Crystal	System	Method	Remark	Reaction enthalpy at 298 K [eV]
the reaction Ru(PhEt)(chd)(g) + 4 N2H4(g) → Ru(s) + C6H6(g) + 8 HCN(g) + 10 H2(g)	PhEt: ethylbenzene, chd: 1,3-cyclohexadiene	CCSD(T) with measured sublimation enthalpies	-	5.77
reaction MoOCl4(g) + 3 H2(g) → Mo(s) + 4 HCl(g) + H2O(g)	-	ωB97M-V with measured sublimation enthalpies	this method missed its lab check	-1.28
reaction IrCp(CO)2(g) + 1/2 chd(g) → Ir(s) + 1/2 C6H6(g) + CpH(g) + 2 CO(g)	chd: 1,3-cyclohexadiene	ωB97M-V with measured sublimation enthalpies	this method missed its lab check	0.59
reaction Rh(hfac)(CO)2(g) + 7/2 N2O(g) → Rh(s) + 5/2 CF2O(g) + 1/2 CO2(g) + 4 CO(g) + 7/2 N2(g) + HF(g)	hfac: hexafluoroacetylacetonate	ωB97M(2) with measured sublimation enthalpies	the same calculation in ωB97M-V missed its lab check	-8.55
reaction 13/4 [AlCl3]2(g) + TiI4(g) + 13/2 H2(g) → Al3Ti(s) + 13/4 AlCl2I(g) + 1/4 AlI3(g) + 13 HCl(g)	-	CCSD(T) with measured sublimation enthalpies and rev-vdW-DF2's formation energy of the solid	-	16.52
reaction Ni(Me-amd)2(g) + 2/3 Si3H8(g) → NiSi2(s) + 2 HMe-amd(g) + 5/3 H2(g)	HMe-amd: N,N'-dimethylacetamidine, Me-amd: N,N'-dimethylacetamidinate	CCSD(T) with measured sublimation enthalpies and rev-vdW-DF2's formation energy of the solid	-	-2.64
the reaction Ni(CH2CHCH2)2(g) + SiH3CH3(g) → NiSi(s) + 7/2 C2H2(g) + 9/2 H2(g)	-	ωB97M-V with measured sublimation enthalpies and rev-vdW-DF2's formation energy of the solid	this method missed its lab check	5.47
reaction MoO2Cl2(g) + 3 SiH3CH3(g) → MoSi2(s) + SiCl2(g) + 2 CO(g) + 15/2 H2(g) + CH3(g)	-	ωB97M-V with measured sublimation enthalpies and rev-vdW-DF2's formation energy of the solid	this method missed its lab check	3.16